Simulation summary

monoclinic tantalum ruthenium selenide (Ta3RuSe8) (No. 8), Sb on the Se site (site 3 of 4), 1 in every 16 substituted
functional: r2SCAN+rVV10
energy of substitution: 2.35 eV

hexagonal Mo2WSe2Te4 (No. 187), neutral Mo-site vacancy, relative to the pure elements, supercell of 36 atoms
functional: DFT (PBEsol)
remark: doubtful: it includes the strain energy of another functional's geometry
ΔE_f: 2.86 eV

cubic Ta2VFe intermetallic (No. 225)
functional: DFT (PBEsol)
elastic stiffness coefficient c44: 60.29 GPa
Poisson's ratio (Hill): 0.345
longitudinal sound speed in the polycrystalline material: 4.976 km/s
transverse sound velocity v_t of the polycrystalline aggregate: 2.419 km/s
Debye temperature from elastic constants: 333.1 K

hexagonal AuHf4C2P(11-20) slab (No. 187), film thickness 5.0 Å
functional: r2SCAN meta-GGA
surface energy γ: 2.32 J m⁻²

TaCrN (P31m), S substituting for N (site 2 of 2), 1 in 9
functional: DFT (PBEsol)
density of electronic states g(E) within roughly 0.4 eV on either side of the Fermi level: 0.696 states/eV per atom

triclinic Mn2Fe5 intermetallic (No. 2), (001) facet, film thickness 12.3 Å
functional: DFT (PBEsol)
remark: doubtful
spin polarization near E_F: 32.43 %

monoclinic tantalum vanadium oxide (Ta2VO6) (No. 12), neutral vanadium-site vacancy, cell size N_atoms = 36
functional: TPSSh
remark: doubtful
calculated largest gap near E_F: 1.788 eV

NaCl-type strontium monoxide, Hf on the Sr site, 1 in every 16 substituted
functional: DFT (PBEsol)
calculated largest gap near E_F: 2.985 eV
calculated HOMO-LUMO energy gap ΔE_HL: 0.000 eV
measured: undoped SrO (Fm-3m): band gap = 5.8 eV

triclinic Cu2MgP2O8 (No. 1), neutral P-on-Cu antisite (site 2 of 2), cell size N_atoms = 26
functional: r2SCANh
calculated HOMO-LUMO energy gap ΔE_HL: 2.155 eV
net spin magnetisation per cell: 0.000 μ_B
highest spin moment of any atom: 0.757 μ_B

trigonal molybdenum cobalt silicide (MoCo3Si5) (No. 156), (11-20) facet, film thickness 3.8 Å
functional: MGGAC
WF: 4.77 eV

monoclinic RuFeIr3 intermetallic (No. 12), (001) facet, film thickness 10.2 Å
functional: DFT (PBEsol)
density of electronic states g(E) within roughly 0.2 eV on either side of the Fermi level: 1.142 states/eV per atom
spin polarization near E_F: 3.62 %
highest spin moment of any atom: 2.051 μ_B

orthorhombic cobalt chromium iron oxide (CoCrFeO4) (No. 74), neutral Co-on-Cr antisite, relative to the pure elements, supercell of 28 atoms
functional: DFT (PBEsol)
remark: not the ground state; doubtful
ΔE_f: 1.87 eV

tetragonal lanthanum gold gallium silicide (LaAu2GaSi) (No. 129), neutral Si-site vacancy, relative to the pure elements, supercell of 40 atoms
functional: PET-OMat-S (machine-learned potential)
ΔE_f: 1.49 eV

Rb3HCl2, film, in (11-20) orientation,, slab thickness ca. 9 Å, Miller indices {110} in the underlying cubic lattice, K substitution at the outermost Rb positions
functional: DFT (PBEsol)
ionization potential: 3.86 eV

monoclinic lead cadmium tin telluride (Pb3CdSnTe5) (No. 8), (010) facet, film thickness 4.5 Å
functional: r2SCAN meta-GGA
ionization potential: 5.11 eV

orthorhombic CsHO (No. 62)
functional: r2SCAN+rVV10
average volume per atom: 17.8 Å3/atom

monoclinic Ru3FeSc2C2P2 (No. 8)
functional: r2SCAN meta-GGA
formation enthalpy: -0.67 eV/atom

RuNi2Cu2 (R-3m), (10-11) surface, 8.8 Å film
functional: vdW-DF3-opt1
remark: doubtful: it includes the strain energy of another functional's geometry
surface energy γ: 2.50 J m⁻²

tetragonal tin germanide (SnGe2) (No. 119), (100) facet, H-capped slab of thickness 6.3 Å
functional: HSE12+SOC
remark: doubtful: this k-mesh is coarse for a metal
ionization potential: 4.93 eV

rhombohedral Pt2Ag3 intermetallic (No. 166), (10-11) facet, film thickness 4.8 Å
functional: HSE12s
remark: doubtful
WF: 4.92 eV

MnPd4Zn3 (Pmmm)
functional: DFT-LDA
density of electronic states g(E) within roughly 0.4 eV on either side of the Fermi level: 0.314 states/eV per atom
spin polarization near E_F: -24.75 %
highest spin moment of any atom: 3.792 μ_B

orthorhombic Ca2MgNi2 intermetallic (No. 71)
functional: vdW-DF-cx
remark: doubtful: it includes the strain energy of another functional's geometry
formation enthalpy: -0.15 eV/atom

hexagonal calcium antimonide (CaSb) (No. 194), neutral Ca-on-Sb antisite, supercell size: 32 atoms, chemical potential limit: Sb-rich
functional: WC
remark: doubtful
ΔE_f: 2.72 eV

calcium dioxide (CaO2), film, in (001) orientation,, thickness ~14 Å, Mg replacing the outermost Ca atoms
functional: HISS
ionization potential: 6.85 eV

tetragonal potassium tetrafluoropalladate(II) (K2PdF4) (No. 123)
functional: r2SCAN+D3(BJ)
calculated largest gap near E_F: 2.103 eV
calculated HOMO-LUMO energy gap ΔE_HL: 1.770 eV

tetragonal Pt2Au intermetallic (No. 139), (110) facet, film thickness 5.9 Å
functional: BEEF-vdW
density of electronic states g(E) within roughly 0.2 eV on either side of the Fermi level: 1.284 states/eV per atom

tetragonal Ru2SrGeAs(100) slab (No. 107), film thickness 8.5 Å
functional: MS-PBEl
WF: 3.82 eV

CoNi3Al4 (Cmmm), Zn substituting for Al, 4.17% Zn
functional: HISS
remark: doubtful
net spin magnetisation per cell: 11.55 μ_B

orthorhombic CeIr2Sn2 intermetallic (No. 67), La on the Ce site, 1 in every 6 substituted
functional: DFT (PBEsol)
energy of substitution: -0.48 eV

GaTaO4 (Pbcn), (010) surface, 5.8 Å film
functional: HISS
calculated smallest valence-to-conduction band gap at the same k-point: 6.399 eV

triclinic lead hafnium oxide (PbHfO3) (No. 2), N on the O site (next to 3 Hf), 1 in every 18 substituted
functional: r2SCAN meta-GGA
energy of substitution: 5.13 eV

hexagonal BaPtZn intermetallic (No. 194), neutral Zn-on-Pt antisite, relative to the pure elements, supercell of 36 atoms
functional: r2SCAN+SOC
remark: doubtful: it includes the strain energy of another functional's geometry
ΔE_f: 1.62 eV